| Formula | Space group | System | Functional | Remark | Result |
|---|---|---|---|---|---|
| inverse perovskite InSc$_{3}$N | - | - | r²SCAN+rVV10 | - | N(E) within ~0.4 eV of E$_{F}$ 0.455 states/eV per atom |
| CaIr2SiGe | I4mm | (100) surface, 4.1 Å film | v2-sregTM | - | workfunction 4.4 eV |
| Sn2Ge2SSe7 | Pm | - | r²SCAN+D3(BJ) | - | computed largest energy gap near the Fermi level 0.337 eV; computed electronic gap between occupied and empty levels 0.337 eV |
| Ga$_{3}$FeLa$_{3}$Ge$_{2}$ | P31m | neutral hydrogen interstitial (H$_\text{i}$), 27-atom cell, from the pure elements | HSE06 | doubtful: it includes the strain energy of another functional's geometry | formation energy E$_{f}$ -3.5 eV |
| CrV$_{3}$ | P4/mmm | - | HSE06 | - | N(E) within ~0.2 eV of E$_{F}$ 1.102 states/eV per atom; average Fermi velocity 4.598 10⁵ m/s |
| Ti$_{3}$PbO$_{7}$ | P2$_{1}$/m | - | r2SCAN | - | mean interatomic distance between lead and its 5 nearest neighbouring atoms 2.494 Å |
| Hf4Nb2Al3C3 | C2/c | In substituting for Al (site 2 of 2), 1 in 6 | LDA | - | N(E) within ~0.4 eV of E$_{F}$ 0.355 states/eV per atom |
| AlZr$_{4}$C$_{2}$Sb | P$\bar{6}$m2 | - | LAK | - | N(E) within ~0.4 eV of E$_{F}$ 0.375 states/eV per atom |
| Y3Mn3S8 | R-3m | Fe substituting for Mn (4-fold site), 1 in 6 | vdW-DF2 | not the ground state | N(E) within ~0.4 eV of E$_{F}$ 0.290 states/eV per atom; spin polarisation in the vicinity of the Fermi level 10.68 %; net spin magnetisation per cell 27.3 Bohr magnetons; highest spin moment of any atom 4.400 Bohr magnetons |
| Cd$_{2}$MgS$_{3}$ | P3m1 | aluminum substituting for cadmium (AlCd) (site 4 of 4), 1 in 12 | PBEsol | doubtful | substitution energy E$_{sub}$ 0.0 eV |
| Cu$_{8}$Ba$_{4}$Te$_{3}$Se$_{5}$ | Pm | - | MACE-MPA-0 (machine-learned potential) | - | volume 24 A^3/atom |
| Sn$_{2}$AuPdLa(010) | P2$_{1}$/m | 6.9 Å film | PBEsol | - | workfunction 4.1 eV |
| MoN | P3m1 | gallium substituting for molybdenum (GaMo), 1 in 18 | r2SCAN | - | N(E) within ~0.4 eV of E$_{F}$ 0.525 states/eV per atom |
| TiZrSi | P31m | germanium substituting for silicon (GeSi) (next to 6 Ti and 3 Zr), 1 in 9 | LDA | - | N(E) within ~0.4 eV of E$_{F}$ 0.821 states/eV per atom |
| SnIn$_{5}$Au$_{3}$ | Imm2 | - | MACE-MPA-0 (machine-learned potential) | - | formation energy -0.2 eV/atom |
| Zn$_{2}$Rh$_{3}$Mo | P4/mmm | - | HSEsol | - | N(E) within ~0.2 eV of E$_{F}$ 0.448 states/eV per atom |